{"compound": "Mg-doped wurtzite ZnS with Mg on 16.7% of cation sites", "system": "stress-free, one quasi-random Zn40Mg8S48 cell", "method": "r2SCAN+rVV10", "remark": "not checked against measurements", "lattice constant a [Å]": 3.828, "lattice constant c [Å]": 6.265}
{"compound": "amorphous In-Ga-Zn-O (In:Ga:Zn = 5:1:6)", "system": "In atom (bonded to 6 O at 2.13 to 2.36 Å), defect-free, quenched sample 7", "method": "LAK on r2SCAN geometries", "remark": "such values missed their lab check, which had only other elements; a learned potential made the glass", "quadrupole coupling C_Q of ¹¹⁵In [MHz]": 218}
{"compound": "O vacancy near the interface of orthorhombic Hf0.5Zr0.5O2(100) on amorphous Al2O3", "system": "2.3 Å into the amorphous Al2O3 from interface 1, total charge +1, reaction: H in the O vacancy → the vacancy + H on a nearby anion", "method": "HSE06 + transition-state theory with a kT/h prefactor", "remark": "one path at one site in one model; not checked against measurements", "log10 of the zero-point-corrected forward rate per second (at 125 °C)": -29.2, "log10 of the zero-point-corrected forward rate per second (at 400 °C)": -11.8}
{"compound": "non-crystalline In-Ga oxide of metal composition In:Ga = 1:1", "system": "H atom (of a hydroxyl; nearest O at 0.976 and 2.14 Å; its O has In at 2.18 Å (which has 4 O), In at 2.24 Å (6 O), Ga at 2.24 Å (5 O)) at interstitial H (charge -1; as a hydroxyl; nearest metals In at 2.4 Å, Ga at 2.6 Å, In at 2.8 Å, Ga at 3.1 Å and Ga at 3.3 Å)", "method": "r2SCAN", "remark": "such values missed their lab check, which had only other elements; a learned potential made the glass; metals trap two of the electrons, and in HSE06 such forms are almost never as stable as charge +1", "quadrupole coupling C_Q of ²H [MHz]": 0.271, "field-gradient asymmetry η": 0.05}
{"compound": "near-interfacial O_i defect in an a-Al2O3/a-InGa3Zn2O8 stack", "system": "0.2 Å into the amorphous InGa3Zn2O8 from interface 1, bonded to 1 O at charge +2, bonded to 2 Ga + 2 Zn at charge -2", "method": "TASK", "remark": "one site in one model; includes a wider rearrangement of the stack; the defect moves or rebonds away from this site; the same calculation in HSE06 missed its lab check", "transition level above valence band of amorphous InGa3Zn2O8 (+1/0) [eV]": 1.04}
{"compound": "wurtzite ZnO", "system": "Pd-for-Zn substitution, charge +1, 3 unpaired electrons, no free-carrier scattering, averaged over directions", "method": "HSE06 (partly with r2SCAN force constants) + T-matrix and Boltzmann transport", "remark": "the same calculation in r2SCAN missed its lab check on dopants that give free carriers; the defect's scattering is probably a little low; leaves out scattering by the defect's spin or reorientation", "threshold defect concentration (lowering the lattice thermal conductivity at 300 K by 10%) [cm⁻³]": 2.2e+19, "threshold defect concentration (lowering the lattice thermal conductivity at 300 K by 50%) [cm⁻³]": 4.1e+20}
{"compound": "non-crystalline Ga-Zn oxide of metal composition Ga:Zn = 1:1", "system": "O atom (bonded to 2 Ga and 1 Zn; 2.96 Å from the defect) at interstitial H (charge +1; as a hydroxyl; nearest metals Ga at 2.4 Å, Zn at 2.6 Å, Ga at 3.2 Å, Zn at 3.4 Å and Zn at 3.6 Å)", "method": "HSE06 on r2SCAN geometries", "remark": "such values missed their lab check; a learned potential made the glass; includes a lasting rearrangement of the glass", "quadrupole coupling C_Q of ¹⁷O [MHz]": 5.41}
{"compound": "slab model of the orthorhombic Pca21 HfO2 (100) surface (free-standing, 6 cation layers)", "system": "polar axis c, 1×2 cell, bare, doped with 1 Be for Hf and 1 O vacancy per 51 Å² cell, dopants in the second cation layer", "method": "r2SCAN+rVV10", "remark": "not checked against measurements; the k-mesh can miss a band edge", "ionisation energy (face near the dopants) [eV]": 7.87, "ionisation energy (far face) [eV]": 7.67, "electron affinity (face near the dopants) [eV]": 3.56, "electron affinity (far face) [eV]": 3.37, "calculated band gap (counting any surface states) [eV]": 4.30}